Calculated properties

Li2Ca2Mg2O5 [P-3m1], constrained to the Li2Sr2Mg2O5 lattice by DFT-PBE -> lowest optical-branch frequency at the BZ center (negative for an imaginary mode) 97.89 1/cm, mean high-frequency relative permittivity 3.530
wurtzite InP [P63mc], at 1.5 GPa by GFN1-xTB (tight binding) -> lowest optical-branch frequency at the BZ center (negative for an imaginary mode) 43.18 1/cm
skutterudite-type NiSb3 by DFT-PBE -> lowest optical-branch frequency at the BZ center (negative for an imaginary mode) 62.47 1/cm
WSnS4 [Pmma] by PBE+D3(BJ) -> lowest optical-branch frequency at the BZ center (negative for an imaginary mode) 18.44 1/cm
Cu5Cl4Br [I4/mmm] by PET-OMat-S (machine-learned potential) -> lowest optical-branch frequency at the BZ center (negative for an imaginary mode) -61.13 1/cm
TaMoCo3Ni3 [Pm] by PET-OMat-S (machine-learned potential) -> lowest optical-branch frequency at the BZ center (negative for an imaginary mode) 108.0 1/cm
Mg4SnGeSi2N8 [P1] by PET-OMAD-S (machine-learned potential) -> lowest optical-branch frequency at the BZ center (negative for an imaginary mode) 148.7 1/cm
Ga4P3N [Amm2] by GFN1-xTB (tight binding) -> lowest optical-branch frequency at the BZ center (negative for an imaginary mode) 69.64 1/cm
TiNiAl2 [I4/mmm], +4.5% uniaxial strain along [001] by MEAM (force field) (remark: doubtful: it relaxed to a cell whose proportions differ from the given one's by over 8%) -> lowest optical-branch frequency at the BZ center (negative for an imaginary mode) 124.7 1/cm
InGa3Sb4 [R3m] by DFT-r2SCAN -> lowest optical-branch frequency at the BZ center (negative for an imaginary mode) 31.60 1/cm
Hf2SiGe [Pmmm] by DFT-PBE -> lowest optical-branch frequency at the BZ center (negative for an imaginary mode) 73.01 1/cm
Cs2SnCl6 [Fm-3m], pressurized to 1 GPa by CHGNet 0.3.0 (machine-learned potential) -> lowest optical-branch frequency at the BZ center (negative for an imaginary mode) 47.46 1/cm